Computed values

clean Ge(100)-p(2×2) surface with asymmetric dimers, I atom (in I2Si; bonded to Si, and to Ge of the surface; one of 2 alike) of reacted SiI4 (split into I2Si (on Ge) and 2 × I (on Ge)), areal coverage of 0.78 per square nanometer / HSE06 ΔSCF on r2SCAN+rVV10 geometries (remark: not checked against measurements; other products may be lower) / core-level I 3d5/2 binding-energy shift (relative to I bonded to Si in gaseous SiI4): -2.00 eV
amorphous In-Zn oxide (In:Zn = 1:1), O atom (bonded to 3 In and 1 Zn at 1.95 to 2.22 Å), defect-free, quenched sample 7 / r2SCAN with semicore states (remark: such values missed their lab check; a learned potential made the glass) / quadrupole coupling C_Q of ¹⁷O: 3.12 MHz
bare monoclinic ZrO2(-111), C atom (bonded to 3 H and N; C-N 1.45 Å) of intact adsorbed Ti(NMe2)4, coverage 0.75 per nm² / PBEsol ΔSCF on r2SCAN+rVV10 geometries (remark: not checked against measurements) / core-level C 1s binding-energy shift (relative to C bonded to 3 H and N in gaseous Ti(NMe2)4, a mean over 8 such atoms): -0.22 eV
bare rutile-phase TiO2 (110) substrate, F atom (bonded to 2 Ti of the surface) of reacted MoF6 (split into F4MoO (with O from the slab, on O and Ti) and 2 × F (on Ti)), areal coverage of 0.87 per square nanometer / HSE06 ΔSCF on r2SCAN+rVV10 geometries (remark: not checked against measurements; other products may be lower) / core-level F 1s binding-energy shift (relative to F bonded to Mo in gaseous MoF6): -2.63 eV